Calculated properties

LaCuIn5 (P4/mmm) / r2SCAN / nearest neighbours (Cu–In): 2.80 Å / nearest neighbours (In–In): 2.94 Å / nearest neighbours (La–In): 3.32 Å
Ca<sub>2</sub>O(SO<sub>4</sub>) (#12) / r2SCAN / electron density of states mass: 0.67 m_e / effective density of conduction states at 300 K: 1.4e+19 per cm³ / distance to the next conduction band: 1.17 eV / hole mass: 2.3 m_e / hole density of states mass: 6.9 m_e / effective density of valence states at 300 K: 4.6e+20 per cm³
RbPbFeBr<sub>5</sub> (#15) / HSE06 / theoretical band gap: 3.3 eV
Na<sub>3</sub>AgNp<sub>2</sub>Te<sub>6</sub> (#12), Mössbauer hyperfine parameters of 237Np / r2SCAN+rVV10 / isomer shift against NpAl2 (Np): 4 mm/s
Y<sub>2</sub>MgTe<sub>3</sub> (#167) / r2SCAN+rVV10 / plasma frequency: 2.82 eV / rms Fermi velocity: 4.90 ×10⁵ m/s / resistivity times mean free path: 31.3 ×10⁻¹⁶ Ω m² / lowest plasma frequency: 2.64 eV / highest plasma frequency: 3.15 eV / resistivity times mean free path along best axis: 25.9 ×10⁻¹⁶ Ω m²
MgZrZn<sub>10</sub> (#47) / r2SCAN / states at the Fermi level: 0.26 per eV per atom
BaCuFeAmO5 (P4mm) / r2SCAN+U shifted to the HSE06 gap / refractive index at 589 nm (across c): 4.03 / refractive index at 589 nm (along c): 2.49
Pt5SiBi (P4/mmm) / r2SCAN / states at the Fermi level: 0.50 per eV per atom
La3O2N (Fddd) / r2SCAN / states at the Fermi level: 0.34 per eV per atom
BaPdPtBi<sub>2</sub> (#11) / r2SCAN+rVV10 / nearest neighbours (Pd–Bi): 2.75 Å / nearest neighbours (Pt–Bi): 2.76 Å / nearest neighbours (Ba–Pd): 3.32 Å
Ac<sub>5</sub>Sn<sub>2</sub>O<sub>12</sub> (#12) / r2SCAN / volume: 17 Å³ per atom
Sr4PtIn (C2/c) / r2SCAN / states at the Fermi level per eV per atom of its element (Sr 4d): 0.62 / states at the Fermi level per eV per atom of its element (Pt 5d): 0.090 / states at the Fermi level per eV per atom of its element (In 5s): 0.030 / states at the Fermi level per eV per atom of its element (In 5p): 0.67
Ag2MnGeTe4 (Pmn21) / r2SCAN+rVV10 / energy above hull: 31 meV/atom / cohesive energy: 3.16 eV/atom / density: 5.77 g/cm³ / formation energy with spin-orbit coupling: -0.165 eV/atom
NiIr<sub>2</sub> (#12) / r2SCAN / resistivity times mean free path along worst axis: 13.1 ×10⁻¹⁶ Ω m²
Ag<sub>4</sub>SbTe<sub>4</sub> (#12) / r2SCAN+rVV10 / resistivity times mean free path along worst axis: 129 ×10⁻¹⁶ Ω m²
barium monoferrite (BaFe2S4) (I4/m) / r2SCAN / mean field temperature: 2170 K / Curie Weiss temperature: -2500 K / magnon bandwidth: 262 meV / fastest magnon speed: 110 km/s / slowest magnon speed: 26 km/s
Y<sub>2</sub>Ir<sub>5</sub>B<sub>2</sub> (#166) / r2SCAN / states at the Fermi level per eV per atom of its element (Y 4d): 0.32 / states at the Fermi level per eV per atom of its element (Ir 5d): 0.37 / states at the Fermi level per eV per atom of its element (B 2p): 0.14
FrCrTe2 (#160) / r2SCAN+rVV10 / formation energy: -0.8 eV per atom
Fe<sub>2</sub>Co<sub>3</sub>Al (#65) / r2SCAN / absorption of a small sphere in water (400 to 700 nm): 13 μm²/μm³ / absorption of a small sphere in water (700 to 1350 nm): 5.8 μm²/μm³
Sc<sub>5</sub>Co<sub>2</sub> (#15) / r2SCAN / colour CIELAB (L*): 79 / colour CIELAB (a*): 0.00 / colour CIELAB (b*): 0.00 / colour CIELAB (C*): 0.00
TaV(PO<sub>4</sub>)<sub>3</sub> (#161) / r2SCAN+U / density: 3.72 g/cm³
Nb3Fe8Pt (R3m) / r2SCAN / sizes of spin moments (with spin-orbit coupling, Pt): 0.22 μB / net spin moment (with spin-orbit coupling): 16.96 μB per formula unit
CaIn2CrF6 (Pmmn) / r2SCAN+U shifted to the HSE06 gap / onset of direct absorption at 1 per μm: 3.43 eV / theoretical onset above band gap: 0.33 eV / onset of direct absorption at 10 per μm: 4.83 eV / direct absorption at 589 nm: 0.00 per μm / efficiency of an ideal solar cell 0.5 μm thick by direct absorption: 1.6 %
C<sub>12</sub>H<sub>10</sub>N<sub>4</sub> (#14) / r2SCAN+rVV10 / mean Bader charge (C): 0.28 e / mean Bader charge (H): 0.09 e / mean Bader charge (N): -1.05 e